RPBE//r2SCAN+rVV10 predicts that the reaction GaCl(g) → GaCl* (adsorption of a growth species) on GaN(0001) 2×2 (N adatoms, H-covered) (1.05 nm² supercell) (remark: not checked against measurements; a bond of the slab itself opens) has an adsorption energy E(surface + adsorbate) − E(surface) − E(free adsorbate) of -0.82 eV. rev-vdW-DF2//r2SCAN+rVV10 gives AlMe2Cl adsorbed on bare Si(100), with buckled dimers (p(2×2)) (coverage 0.85 per nm², intact) (remark: the same calculation in r2SCAN+rVV10 missed its lab check; partly dissociated, with a bond stretched by over 18%; at best metastable, as a reacted form is lower in r2SCAN+rVV10) an adsorption energy relative to ½ [AlMe2Cl]2 of -1.16 eV.